First-principles data

According to r²SCAN+D3(BJ), Bi8Te9 (R-3m) (+1% biaxial strain in the (0001) plane) has a strain perpendicular to the (0001) plane of -1.169 %.
According to GGA-PBEsol, alpha-Zr (-3.6% biaxial strain in the (0001) plane) has a strain perpendicular to the (0001) plane of 3.633 %.
At the PBE+D3(BJ) level, TiPBr (P3m1, no. 156) (-1% biaxial strain in the (0001) plane) shows a strain perpendicular to the (0001) plane of 0.325 %.
At the rev-vdW-DF2 level, PtSnZrSe6 (R3, no. 146) (-0.8% biaxial strain in the (0001) plane) shows a strain perpendicular to the (0001) plane of 0.942 %.
At the GGA-PBEsol level, ZrSiC2 (P63mc) (-2% biaxial strain in the (0001) plane) shows a strain perpendicular to the (0001) plane of 1.051 %.
According to PBE+D3(BJ), TiWS3Se (P3m1) (-0.75% biaxial strain in the (0001) plane) has a strain perpendicular to the (0001) plane of 0.262 %.
According to GGA-PBE, Nb2Ta2CN3 (P3m1, no. 156) (+0.5% biaxial strain in the (0001) plane) has a strain perpendicular to the (0001) plane of -0.255 %.
At the GGA-PBE level, Sn2CoFe (P6/mmm, no. 191) (+2.4% biaxial strain in the (0001) plane) shows a strain perpendicular to the (0001) plane of -1.108 %.
According to GGA-PBEsol, NiAl3 (R-3m) (-1.5% biaxial strain in the (0001) plane) has a strain perpendicular to the (0001) plane of 1.052 %.
At the PBE+D3(BJ) level, InGaSe2 (P63mc) (-1% biaxial strain in the (0001) plane) shows a strain perpendicular to the (0001) plane of 0.561 %.
According to GGA-PBEsol, Ga8As7P (P3m1, no. 156) (-1.6% biaxial strain in the (0001) plane) has a strain perpendicular to the (0001) plane of 0.630 %.
At the GGA-PBEsol level, Ba3PbNb2O9 (P63/mmc) (-1% biaxial strain in the (0001) plane) shows a strain perpendicular to the (0001) plane of 0.901 %.
At the PBE+D3(BJ) level, W2Se3Te (P3m1, no. 156) (+2% biaxial strain in the (0001) plane) shows a strain perpendicular to the (0001) plane of -0.782 %.
At the GGA-PBEsol level, FeMnBi2O6 (R3, no. 146) (-1% biaxial strain in the (0001) plane) shows a strain perpendicular to the (0001) plane of 1.296 %.
According to DFT-LDA, palmierite-type Sr3P2O8 (+0.8% biaxial strain in the (0001) plane) has a strain perpendicular to the (0001) plane of -0.449 %.
According to GGA-PBEsol, FeNi (R-3m, no. 166) (+1% biaxial strain in the (0001) plane) has a strain perpendicular to the (0001) plane of -0.513 %.
According to GGA-PBEsol, Al5InN5Sb (P3m1, no. 156) (+1% biaxial strain in the (0001) plane) has a strain perpendicular to the (0001) plane of -0.868 %.
According to DFT-LDA, ZnMg2O3 (P3m1, no. 156) (-1.6% biaxial strain in the (0001) plane) has a strain perpendicular to the (0001) plane of 1.921 %.
According to r2SCAN meta-GGA, Nb2TaTiN4 (P3m1, no. 156) (+1.5% biaxial strain in the (0001) plane) has a strain perpendicular to the (0001) plane of -0.695 %.
At the r2SCAN meta-GGA level, Sn2SiGe3 (P3m1, no. 156) (+0.75% biaxial strain in the (0001) plane) shows a strain perpendicular to the (0001) plane of -0.218 %.
At the GGA-PBEsol level, InZnScO4 (R3m, no. 160) (+1% biaxial strain in the (0001) plane) shows a strain perpendicular to the (0001) plane of -0.873 %.
According to GGA-PBEsol, C5Si (P3m1, no. 156) (-0.75% biaxial strain in the (0001) plane) has a strain perpendicular to the (0001) plane of 0.152 %.
At the GGA-PBEsol level, Pt3NiAl4 (R3) (+0.5% biaxial strain in the (0001) plane) shows a strain perpendicular to the (0001) plane of -0.456 %.
According to GGA-PBEsol, calcite-type VBO3 (+1.2% biaxial strain in the (0001) plane) has a strain perpendicular to the (0001) plane of -1.352 %.